Simulation summary

| Compound | Symmetry | Theory | Remark | Energy relative to the composition-weighted average of CaPd₂Si₂ and CaAu₂Si₂ in their I4/mmm forms [meV per atom] |
|---|---|---|---|---|
| CaPdAuSi₂ | F222 | DFT (PBE) | doubtful: it includes the strain energy of another functional's geometry | 3.461 |